Task: estimate the r2SCAN+rVV10 with HSE06 band edges result for Sb(0001) on B2O3(01−11) (trigonal boria structure).
Answer: n-type Schottky barrier 3.31 eV